First-principles data

We ran DD-r2SCAN on a F_i center in hexagonal gallium nitride (net magnetization 0 μB (q = +1), 1 μB (q = 0)) (remark: one charge is never the lowest (negative U); from an extrapolated curve; such values missed their lab check) and found that its reorganisation energy λ for q = +1, starting at the q = 0 equilibrium geometry is 1.63 eV and its reorganisation energy λ for q = 0, starting at the q = +1 equilibrium geometry is 3.69 eV.

We ran DD-r2SCAN on As on Hf's site in monoclinic HfO2 (space group P21/c) (net spin 1 μB at charge 0 and 0 μB at charge -1) (remark: one charge is never the lowest (negative U); such values missed their lab check) and found that its reorganisation energy λ for q = 0, starting at the q = -1 equilibrium geometry is 1.04 eV, its dimensionless Huang–Rhys coupling constant S for the defect relaxing in charge state 0 from its charge -1 geometry is 24, its effective harmonic phonon energy of the q = 0 potential energy curve in the 0/-1 configuration coordinate diagram is 36 meV, its reorganisation energy λ for q = -1, starting at the q = 0 equilibrium geometry is 1.31 eV, its dimensionless Huang–Rhys coupling constant S for the defect relaxing in charge state -1 from its charge 0 geometry is 31 and its effective harmonic phonon energy of the q = -1 potential energy curve in the 0/-1 configuration coordinate diagram is 38 meV.

We ran HSE06 on a C_i center in low quartz (silica) (net magnetization 0 μB (q = +2), 1 μB (q = +1)) (remark: the same atoms are lower as another defect; one charge is never the lowest (negative U); such values missed their lab check) and found that its reorganisation energy λ for q = +2, starting at the q = +1 equilibrium geometry is 3.92 eV and its reorganisation energy λ for q = +1, starting at the q = +2 equilibrium geometry is 2.43 eV.

When a Zr_i center in diamond cubic silicon (space group Fd-3m) (net magnetization 2 μB (q = +2), 3 μB (q = +1)) is calculated with r2SCAN (remark: the spin is unsure; such values missed their lab check), the reorganisation energy λ for q = +2, starting at the q = +1 equilibrium geometry is 0.07 eV, the dimensionless Huang–Rhys coupling constant S for the defect relaxing in charge state +2 from its charge +1 geometry is 2.6, the effective harmonic phonon energy of the q = +2 potential energy curve in the +2/+1 configuration coordinate diagram is 26 meV, the reorganisation energy λ for q = +1, starting at the q = +2 equilibrium geometry is 0.07 eV, the dimensionless Huang–Rhys coupling constant S for the defect relaxing in charge state +1 from its charge +2 geometry is 2.4 and the effective harmonic phonon energy of the q = +1 potential energy curve in the +2/+1 configuration coordinate diagram is 27 meV.

We ran HSE06 on the V_O-V_O associate in monoclinic gallium(III) oxide (3-fold Ga-coordinated O site (mean distance 1.91 Å) and 3-fold Ga-coordinated O site (mean distance 1.87 Å), total magnetic moment 0 μB for q = +2 and 1 μB for q = +1) (remark: one charge is never the lowest (negative U); such values missed their lab check) and found that its reorganisation energy λ for q = +2, starting at the q = +1 equilibrium geometry is 1.29 eV, its dimensionless Huang–Rhys coupling constant S for the defect relaxing in charge state +2 from its charge +1 geometry is 60, its effective harmonic phonon energy of the q = +2 potential energy curve in the +2/+1 configuration coordinate diagram is 18 meV and its effective harmonic phonon energy of the q = +1 potential energy curve in the +2/+1 configuration coordinate diagram is 19 meV.

We ran DD-r2SCAN on a V_N center in beta-silicon nitride (space group P63/m) (N site type: 3 × Si at mean 1.73 Å, spin polarization 0 μB at q = +3 and 1 μB at q = +2) (remark: one charge is never the lowest (negative U); such values missed their lab check) and found that its reorganisation energy λ for q = +3, starting at the q = +2 equilibrium geometry is 1.79 eV, its dimensionless Huang–Rhys coupling constant S for the defect relaxing in charge state +3 from its charge +2 geometry is 54, its effective harmonic phonon energy of the q = +3 potential energy curve in the +3/+2 configuration coordinate diagram is 30 meV, its reorganisation energy λ for q = +2, starting at the q = +3 equilibrium geometry is 2.02 eV, its dimensionless Huang–Rhys coupling constant S for the defect relaxing in charge state +2 from its charge +3 geometry is 50 and its effective harmonic phonon energy of the q = +2 potential energy curve in the +3/+2 configuration coordinate diagram is 37 meV.

When S on O's site in α-Al2O3 (space group R-3c) (net spin 1 μB at charge +5 and 0 μB at charge +4) is calculated with DD-r2SCAN (remark: it has rearranged away from the named sites; an unsure charge correction; such values missed their lab check), the reorganisation energy λ for q = +5, starting at the q = +4 equilibrium geometry is 1.64 eV, the dimensionless Huang–Rhys coupling constant S for the defect relaxing in charge state +5 from its charge +4 geometry is 33, the effective harmonic phonon energy of the q = +5 potential energy curve in the +5/+4 configuration coordinate diagram is 43 meV, the reorganisation energy λ for q = +4, starting at the q = +5 equilibrium geometry is 1.57 eV, the dimensionless Huang–Rhys coupling constant S for the defect relaxing in charge state +4 from its charge +5 geometry is 25 and the effective harmonic phonon energy of the q = +4 potential energy curve in the +5/+4 configuration coordinate diagram is 56 meV.

We ran HSE06 on a Cu_C center in carbon (space group Fd-3m) (net magnetization 2 μB (q = -1), 1 μB (q = -2)) (remark: such values missed their lab check) and found that its reorganisation energy λ for q = -1, starting at the q = -2 equilibrium geometry is 0.15 eV, its dimensionless Huang–Rhys coupling constant S for the defect relaxing in charge state -1 from its charge -2 geometry is 3.2, its effective harmonic phonon energy of the q = -1 potential energy curve in the -1/-2 configuration coordinate diagram is 48 meV, its reorganisation energy λ for q = -2, starting at the q = -1 equilibrium geometry is 0.14 eV, its dimensionless Huang–Rhys coupling constant S for the defect relaxing in charge state -2 from its charge -1 geometry is 2.8 and its effective harmonic phonon energy of the q = -2 potential energy curve in the -1/-2 configuration coordinate diagram is 50 meV.